According to r2SCAN with independent particles and G0W0's gap, where absorption reaches 1 per μm, Sr$_{3}$Ca$_{5}$Hf$_{4}$O$_{16}$ in C2 (gap: G0W0, wavelength: 589, thickness: 500) (remark: 0.33 eV above the gap) has a photon energy at which absorption reaches 1 per μm of 6.50 eV.
According to HSE, diamond (111) terminated with 2/3 F and 1/3 H has an ionisation potential of 7.29 eV and an electron affinity of 1.97 eV.
At the r²SCAN level, YNiSiH in P4/nmm shows an energy of formation of -0.82 eV per atom.
According to HSE, Li2SnSe3 in Cc has a calculated least direct gap of 2.20 eV.
According to r2SCAN+rVV10, Ba3IrC in Immm has a net moment of 0.00 μB per atom.
According to GGA-PBE, Pt$_{3}$BBi in P4mm has a volume of 16.6 Å³ per atom.
At the r²SCAN level, the (01$\bar{1}$2) surface plane of Er$_{4}$Pt$_{3}$ in R$\bar{3}$m shows a surface energy of 1.17 J/m².
At the GGA-PBE level, the (001) surface of CsIrSn in P4/nmm shows a surface energy of 0.02 J/m².
At the PBEsol level, Ru: the Ru(0001) surface with 2 Cl and 1 Cu added, and 1 Ru removed, structure 285f9e shows an energy from the start of 2.45 eV.
According to r2SCAN+rVV10, the (103) surface of ThCr2Si2-type SrPd2Sb2 in I4/mmm has a work function of 3.93 eV.
At the r²SCAN level, GdPd in Cmcm (remark: the magnetic order is undecided) shows a net moment of 3.71 μB per atom.
At the r2SCAN+rVV10 level, CaRu$_{2}$Si$_{2}$ in I4/mmm shows a density of 5.93 g/cm³, a cohesive energy of 5.82 eV/atom and a states at Fermi level of 0.284 per eV per atom.
At the GGA-PBE level, Cs$_{2}$Ni$_{3}$Sn$_{5}$ in R$\bar{3}$m shows a net moment of 0.00 μB per atom.
At the r²SCAN level, Cu$_{7}$Sn$_{2}$S$_{8}$ in Amm2 shows a volume of 18.7 Å³ per atom.
At the r²SCAN level, the (01-13) surface plane of trigonal barium thorium nitride (BaTh2N3) in P-3m1 shows a surface energy of 0.87 J/m².
At the r²SCAN level, Ba$_{3}$MgAl$_{8}$ in P4/mmm shows a density of 3.41 g/cm³, an energy above competing phases of 38 meV/atom, a cohesive energy of 3.28 eV/atom and a states at Fermi level of 0.43 per eV per atom.